Relaxed structures from a DFT study of Cu(cyclo[CCH2CH2CHCHCH2CH2CH])(hfac) adsorbed on Al/Cu-terminated θ-CuAl2(101)

They can include metastable forms and reference structures, such as a clean host or a free molecule. Learned potentials proposed many of the starting structures, and made any amorphous part.

A slab (Al64C13Cu33F6H12O2), relaxed in rev-vdW-DF2 with the first 40 atoms held:
130
Lattice="14.366 0 0 -5.9777 13.0633 0 0 0 25" pbc="T T F"
Al 4.841 0.175 6
Al 9.481 1.808 6
Al -0.245 3.441 6
Al 4.395 5.074 6
Al 9.035 6.707 6
Al -0.691 8.339 6
Al 3.949 9.972 6
Al 8.589 11.605 6
Cu 0.677 1.055 6.348
Cu 5.317 2.688 6.348
Cu 9.958 4.321 6.348
Cu 0.232 5.954 6.348
Cu 4.872 7.587 6.348
Cu 9.512 9.22 6.348
Cu -0.214 10.852 6.348
Cu 4.426 12.485 6.348
Al 12.49 0.901 6.696
Al 2.764 2.534 6.696
Al 7.404 4.167 6.696
Al -2.322 5.8 6.696
Al 2.318 7.433 6.696
Al 6.958 9.066 6.696
Al -2.768 10.699 6.696
Al 1.872 12.332 6.696
Al 7.045 1.556 7.896
Al 11.685 3.189 7.896
Al 1.959 4.822 7.896
Al 6.599 6.455 7.896
Al -3.127 8.088 7.896
Al 1.513 9.721 7.896
Al 6.153 11.353 7.896
Al -3.573 12.986 7.896
Cu 4.492 1.402 8.244
Cu 9.132 3.035 8.244
Cu -0.594 4.668 8.244
Cu 4.046 6.301 8.244
Cu 8.686 7.934 8.244
Cu -1.04 9.567 8.244
Cu 3.6 11.2 8.244
Cu 8.24 12.833 8.244
Al 0.308 2.295 8.526
Al 10.05 0.625 8.635
Al 4.973 3.923 8.574
Al 9.585 5.535 8.608
Al -0.133 7.178 8.592
Al 4.479 8.811 8.573
Al 9.159 10.438 8.608
Al -0.619 12.082 8.603
Al 2.756 2.524 9.7
Al -2.335 5.789 9.735
Al 6.929 8.974 9.712
Al 12.496 0.878 9.773
Al 7.385 4.098 9.776
Al 2.305 7.392 9.768
Al 1.833 12.276 9.759
Al -2.783 10.66 9.87
Cu -1.483 3.424 10.13
Cu 3.204 5.014 10.117
Cu 7.828 6.601 10.147
Cu -1.897 8.263 10.145
Cu 8.285 1.718 10.156
Cu 2.726 9.896 10.151
Cu 7.378 11.523 10.185
Cu 3.612 0.121 10.27
Al 5.726 1.521 10.524
Al 10.374 3.14 10.507
Al 0.628 4.894 10.483
Al 5.282 6.394 10.509
Al 9.943 7.983 10.49
Al 0.173 9.696 10.523
Al 4.81 11.311 10.517
Al -4.866 12.859 10.479
Al 0.329 2.269 11.285
Al 10.026 0.575 11.647
Al 4.401 8.702 11.641
Al 9.059 10.274 11.613
Al 4.853 3.83 11.686
Al 9.511 5.456 11.693
Al -0.23 7.141 11.714
Al -0.646 12.016 11.662
Cu 6.51 10.048 11.93
Cu 7.465 0.34 12.041
Cu 12.175 1.999 12.046
Cu 2.353 3.676 11.951
Cu 6.98 5.222 12.049
Cu -2.732 6.842 12.044
Cu 1.884 8.523 12.044
Cu -3.238 11.77 12.235
Al 12.051 4.478 12.349
Al 2.346 6.146 12.347
Al 6.592 12.634 12.337
Al 2.602 1.314 12.405
Al 7.391 2.837 12.358
Al 6.938 7.697 12.357
Al -2.796 9.311 12.368
Al 1.866 11.015 12.364
H 0.048 4.037 13.576
Cu -0.237 1.589 13.687
O 1.691 0.889 13.924
C 12.535 3.033 13.914
O 7.398 12.712 13.973
C -3.872 12.576 14.118
C -0.586 3.54 14.333
H 10.509 2.494 14.351
F 4.282 0.403 14.56
C 8.132 11.757 14.624
C -4.885 11.679 14.677
C 11.451 2.62 14.912
F 6.121 10.495 14.862
C -2.676 12.644 15.059
H 11.677 1.618 15.32
H -4.487 10.838 15.251
F -2.108 11.43 15.274
H 10.365 5.546 15.417
H -2.049 6.843 15.417
H 0.146 6.011 15.476
C 7.274 10.868 15.49
C -0.172 3.886 15.735
C 11.296 5.053 15.72
C -1.95 5.792 15.713
H 0.924 3.79 15.816
F 7.907 9.74 15.882
C -0.545 5.363 16.043
C 11.191 3.6 16.094
F 2.987 0.088 16.283
H -0.607 3.196 16.468
H 10.176 3.393 16.465
F 6.88 11.525 16.621
H 11.868 3.373 16.928
H -0.324 5.562 17.108

A slab (Al64C13Cu33F6H12O2), relaxed in rev-vdW-DF2 with the first 40 atoms held:
130
Lattice="14.366 0 0 -5.9777 13.0633 0 0 0 25" pbc="T T F"
Al 4.841 0.175 6
Al 9.481 1.808 6
Al -0.245 3.441 6
Al 4.395 5.074 6
Al 9.035 6.707 6
Al -0.691 8.339 6
Al 3.949 9.972 6
Al 8.589 11.605 6
Cu 0.677 1.055 6.348
Cu 5.317 2.688 6.348
Cu 9.958 4.321 6.348
Cu 0.232 5.954 6.348
Cu 4.872 7.587 6.348
Cu 9.512 9.22 6.348
Cu -0.214 10.852 6.348
Cu 4.426 12.485 6.348
Al 12.49 0.901 6.696
Al 2.764 2.534 6.696
Al 7.404 4.167 6.696
Al -2.322 5.8 6.696
Al 2.318 7.433 6.696
Al 6.958 9.066 6.696
Al -2.768 10.699 6.696
Al 1.872 12.332 6.696
Al 7.045 1.556 7.896
Al 11.685 3.189 7.896
Al 1.959 4.822 7.896
Al 6.599 6.455 7.896
Al -3.127 8.088 7.896
Al 1.513 9.721 7.896
Al 6.153 11.353 7.896
Al -3.573 12.986 7.896
Cu 4.492 1.402 8.244
Cu 9.132 3.035 8.244
Cu -0.594 4.668 8.244
Cu 4.046 6.301 8.244
Cu 8.686 7.934 8.244
Cu -1.04 9.567 8.244
Cu 3.6 11.2 8.244
Cu 8.24 12.833 8.244
Al 9.136 10.463 8.547
Al 10.031 0.637 8.618
Al 0.301 2.292 8.587
Al 4.909 3.908 8.575
Al 9.574 5.546 8.592
Al -0.138 7.177 8.588
Al 4.515 8.794 8.637
Al -0.58 12.089 8.573
Al 12.476 0.915 9.713
Al 7.371 4.088 9.68
Al -2.34 5.757 9.745
Al -2.79 10.66 9.724
Al 2.74 2.48 9.764
Al 2.289 7.374 9.773
Al 6.965 9.058 9.756
Al 1.845 12.262 9.772
Cu 3.619 0.094 10.134
Cu 8.266 1.718 10.135
Cu -1.493 3.39 10.144
Cu 7.34 11.58 10.146
Cu 3.162 4.989 10.15
Cu 7.854 6.601 10.217
Cu -1.899 8.289 10.19
Cu 2.748 9.883 10.157
Al 5.718 1.463 10.496
Al 0.609 4.799 10.517
Al 5.239 6.427 10.506
Al 9.924 7.952 10.537
Al 0.201 9.684 10.518
Al 4.822 11.32 10.509
Al -4.925 13.011 10.502
Al 10.232 3.329 10.606
Al 9.083 10.386 11.39
Al 4.805 3.757 11.62
Al 9.938 0.615 11.654
Al 0.17 2.231 11.696
Al -0.195 7.125 11.667
Al 4.478 8.757 11.676
Al -0.692 11.981 11.685
Cu 6.875 5.105 11.873
Cu 7.416 0.309 12.036
Cu 12.003 2.043 12.005
Cu 2.296 3.6 12.038
Cu -2.696 6.889 12.006
Cu -3.192 11.764 11.972
Cu 1.933 8.502 12.054
Cu 6.579 10.208 12.127
Al 9.407 5.613 12.24
Al 7.06 7.796 12.241
Al 6.508 12.75 12.246
Al 2.75 1.211 12.346
Al 7.386 2.778 12.325
Al 12.023 4.516 12.355
Al 2.304 6.103 12.36
Al 1.849 10.995 12.367
Al -3.121 9.389 12.589
H -5.45 12.028 13.567
O 7.974 7.607 13.76
C 6.848 11.612 13.932
Cu 8.213 9.689 14.095
C 8.793 6.499 14.153
O -4.043 9.181 14.198
C 8.183 11.752 14.345
H 4.78 11.867 14.475
F 6.715 5.366 14.6
H 4.878 9.556 14.793
C 10.008 6.878 14.898
C 10.643 8.066 14.926
C 5.722 11.541 14.948
C 7.966 5.61 15.078
F -1.47 8.799 15.108
F 8.57 4.412 15.292
H 10.433 6.09 15.524
C 5.46 10.132 15.533
H -4.553 11.816 15.691
C 8.728 12.01 15.732
H 6.553 8.236 15.763
C -2.533 8.305 15.818
H 5.921 12.265 15.755
C 6.664 9.314 15.904
H 0.234 0.027 15.955
F 7.769 6.167 16.318
H 4.799 10.238 16.413
F -2.106 7.197 16.46
C 7.822 9.747 16.464
H 8.57 8.991 16.731
F -2.815 9.245 16.769
C 8.105 11.171 16.87
H 7.182 11.642 17.235
H 8.808 11.169 17.716

A slab (Al64C13Cu33F6H12O2), relaxed in rev-vdW-DF2 with the first 40 atoms held:
130
Lattice="14.366 0 0 -5.9777 13.0633 0 0 0 25" pbc="T T F"
Al 4.841 0.175 6
Al 9.481 1.808 6
Al -0.245 3.441 6
Al 4.395 5.074 6
Al 9.035 6.707 6
Al -0.691 8.339 6
Al 3.949 9.972 6
Al 8.589 11.605 6
Cu 0.677 1.055 6.348
Cu 5.317 2.688 6.348
Cu 9.958 4.321 6.348
Cu 0.232 5.954 6.348
Cu 4.872 7.587 6.348
Cu 9.512 9.22 6.348
Cu -0.214 10.852 6.348
Cu 4.426 12.485 6.348
Al 12.49 0.901 6.696
Al 2.764 2.534 6.696
Al 7.404 4.167 6.696
Al -2.322 5.8 6.696
Al 2.318 7.433 6.696
Al 6.958 9.066 6.696
Al -2.768 10.699 6.696
Al 1.872 12.332 6.696
Al 7.045 1.556 7.896
Al 11.685 3.189 7.896
Al 1.959 4.822 7.896
Al 6.599 6.455 7.896
Al -3.127 8.088 7.896
Al 1.513 9.721 7.896
Al 6.153 11.353 7.896
Al -3.573 12.986 7.896
Cu 4.492 1.402 8.244
Cu 9.132 3.035 8.244
Cu -0.594 4.668 8.244
Cu 4.046 6.301 8.244
Cu 8.686 7.934 8.244
Cu -1.04 9.567 8.244
Cu 3.6 11.2 8.244
Cu 8.24 12.833 8.244
Al 10.014 0.638 8.587
Al 0.291 2.281 8.59
Al 4.982 3.909 8.597
Al 9.557 5.558 8.607
Al -0.149 7.186 8.566
Al 4.512 8.801 8.602
Al 9.157 10.44 8.61
Al -0.587 12.075 8.581
Al 12.459 0.879 9.743
Al 2.296 7.37 9.747
Al 6.942 9.038 9.707
Al -2.78 10.678 9.728
Al 2.737 2.47 9.764
Al 7.404 4.13 9.843
Al -2.355 5.778 9.752
Al 1.85 12.255 9.762
Cu 3.607 0.08 10.136
Cu 8.263 1.725 10.145
Cu -1.485 3.384 10.144
Cu 3.185 4.978 10.13
Cu 2.75 9.877 10.137
Cu 7.381 11.566 10.108
Cu -1.902 8.297 10.155
Cu 7.832 6.595 10.312
Al 5.697 1.403 10.438
Al 0.635 4.751 10.504
Al 9.911 8.023 10.527
Al 0.194 9.704 10.504
Al 4.799 11.393 10.475
Al -4.91 12.981 10.497
Al 10.283 3.276 10.584
Al 5.305 6.346 10.621
Al -0.106 7.114 11.482
Al 4.78 3.728 11.604
Al 4.478 8.755 11.626
Al 9.935 0.617 11.657
Al 0.187 2.213 11.681
Al 9.031 10.405 11.658
Al -0.716 11.961 11.713
Al 9.543 5.569 11.872
Cu 6.481 10.258 11.929
Cu 7.406 0.25 12.013
Cu 12.032 1.993 12.009
Cu 2.291 3.599 12.038
Cu 1.944 8.493 12.018
Cu -3.234 11.814 12.028
Cu -2.599 6.947 12.063
Cu 6.886 5.026 12.241
Al 7.184 2.643 12.268
Al 12.126 4.494 12.305
Al 2.363 6.099 12.341
Al 7.137 7.958 12.282
Al -2.748 9.471 12.293
Al 6.511 12.698 12.334
Al 2.749 1.223 12.368
Al 1.874 10.967 12.358
O 9.172 5.661 13.66
O 7.34 7.934 14.038
H 9.662 8.2 14.017
C -2.584 8.299 13.979
C 7.99 5.002 14.104
F 9.293 2.977 14.169
Cu 11.163 5.95 14.204
H -0.521 8.924 14.184
H -0.009 6.682 14.302
C 10.572 8.126 14.625
C -1.283 8.375 14.768
C 8.411 3.754 14.863
C 6.821 7.078 14.922
C 7.059 5.747 14.958
C -0.635 7.016 15.148
F 7.356 2.961 15.203
F 4.799 8.29 15.21
H -1.143 4.875 15.311
C -1.548 5.873 15.511
H 6.495 5.16 15.684
H -1.457 8.982 15.672
C 5.857 7.738 15.877
F 9.047 4.059 16.037
H 0.074 7.189 15.98
C 10.265 8.072 16.102
H 9.246 7.668 16.204
C -2.676 5.954 16.302
H -4.152 9.109 16.491
H 11.237 5.019 16.643
F 6.452 8.755 16.559
F 5.345 6.881 16.793
C -3.135 7.234 16.964
H -2.254 7.829 17.243
H 10.717 6.982 17.904

A slab (Al64C13Cu33F6H12O2), relaxed in rev-vdW-DF2 with the first 40 atoms held:
130
Lattice="14.366 0 0 -5.9777 13.0633 0 0 0 25" pbc="T T F"
Al 4.841 0.175 6
Al 9.481 1.808 6
Al -0.245 3.441 6
Al 4.395 5.074 6
Al 9.035 6.707 6
Al -0.691 8.339 6
Al 3.949 9.972 6
Al 8.589 11.605 6
Cu 0.677 1.055 6.348
Cu 5.317 2.688 6.348
Cu 9.958 4.321 6.348
Cu 0.232 5.954 6.348
Cu 4.872 7.587 6.348
Cu 9.512 9.22 6.348
Cu -0.214 10.852 6.348
Cu 4.426 12.485 6.348
Al 12.49 0.901 6.696
Al 2.764 2.534 6.696
Al 7.404 4.167 6.696
Al -2.322 5.8 6.696
Al 2.318 7.433 6.696
Al 6.958 9.066 6.696
Al -2.768 10.699 6.696
Al 1.872 12.332 6.696
Al 7.045 1.556 7.896
Al 11.685 3.189 7.896
Al 1.959 4.822 7.896
Al 6.599 6.455 7.896
Al -3.127 8.088 7.896
Al 1.513 9.721 7.896
Al 6.153 11.353 7.896
Al -3.573 12.986 7.896
Cu 4.492 1.402 8.244
Cu 9.132 3.035 8.244
Cu -0.594 4.668 8.244
Cu 4.046 6.301 8.244
Cu 8.686 7.934 8.244
Cu -1.04 9.567 8.244
Cu 3.6 11.2 8.244
Cu 8.24 12.833 8.244
Al 10.011 0.646 8.579
Al 0.282 2.289 8.614
Al 4.951 3.926 8.573
Al 9.578 5.533 8.612
Al -0.142 7.171 8.6
Al 4.508 8.827 8.576
Al 9.11 10.437 8.591
Al -0.6 12.079 8.587
Al 12.458 0.843 9.71
Al 2.756 2.483 9.66
Al -2.359 5.775 9.719
Al 2.299 7.431 9.72
Al -2.799 10.638 9.709
Al 7.383 4.121 9.755
Al 6.938 9.012 9.774
Al 1.848 12.273 9.764
Cu 8.252 1.723 10.14
Cu -1.906 8.279 10.122
Cu 3.595 0.099 10.166
Cu 3.183 5.092 10.187
Cu 7.836 6.626 10.151
Cu 2.732 9.89 10.155
Cu 7.366 11.532 10.15
Cu -1.436 3.371 10.252
Al 5.705 1.502 10.518
Al 10.333 3.201 10.531
Al 0.603 4.83 10.479
Al 5.298 6.481 10.507
Al 9.907 8.073 10.492
Al 0.184 9.696 10.499
Al 4.826 11.281 10.503
Al 0.955 0.002 10.664
Al 4.957 3.886 11.488
Al 9.893 0.514 11.625
Al 9.031 10.364 11.649
Al 9.582 5.499 11.704
Al -0.257 7.178 11.694
Al 4.395 8.731 11.714
Al -0.688 11.984 11.651
Cu 2.37 3.575 11.798
Cu 11.953 1.88 11.904
Cu -3.25 11.731 11.934
Cu 7.39 0.334 12.038
Cu 7.027 5.253 12.041
Cu -2.775 6.95 11.999
Cu 1.881 8.488 12.018
Cu 6.516 10.121 12.045
Al 0.141 2.357 12.063
Al 2.887 1.251 12.295
Al 7.432 2.853 12.343
Al -1.84 4.756 12.326
Al -2.752 9.403 12.345
Al 6.975 7.75 12.367
Al 1.855 11.005 12.362
Al 6.477 12.604 12.352
Al 2.218 6.101 12.452
O -0.018 3.047 13.782
H 4.395 3.262 13.864
C -0.967 4.063 14.139
O 1.893 5.276 14.103
C 3.315 1.459 14.252
Cu 1.985 3.12 14.333
F 11.782 2.32 14.523
C 3.991 2.606 14.653
H -2.999 12.448 14.707
C -0.411 5.229 14.865
C 0.839 5.735 14.854
C 12.29 3.48 15.018
F 11.255 4.359 15.13
H 0.828 0.23 15.187
C 2.989 0.353 15.238
F 1.953 7.813 15.233
H -1.117 5.742 15.521
C 1.242 6.821 15.826
C 1.608 0.528 15.909
H 3.788 0.276 15.991
C 4.504 2.979 16.022
H 4.669 4.069 16.018
H 5.501 2.526 16.177
H 0.224 2.185 16.334
F 12.677 3.194 16.299
C 1.279 1.918 16.385
F 0.186 7.392 16.448
H -4.456 12.878 16.749
F 2.055 6.308 16.803
C 2.118 2.83 16.927
C 3.58 2.615 17.211
H 1.69 3.788 17.239
H 3.748 1.574 17.518
H 3.873 3.241 18.067
